RbKNaF4 (Cmc21); HSE06 hybrid DFT; calculated least direct gap: 2.21 eV
BaNb2N4 (Cc); HSE06 hybrid DFT; calculated least direct gap: 3.28 eV; calculated band gap with spin-orbit coupling: 3.16 eV
AuScTe2 (P-421m); HSE06 hybrid DFT; calculated least direct gap: 0.70 eV; calculated band gap with spin-orbit coupling: 0.46 eV; calculated least direct gap with spin-orbit coupling: 0.48 eV
Ag5SbSe4 (Immm); HSE06 hybrid DFT; calculated least direct gap: 0.91 eV; calculated band gap with spin-orbit coupling: 0.12 eV; calculated least direct gap with spin-orbit coupling: 0.84 eV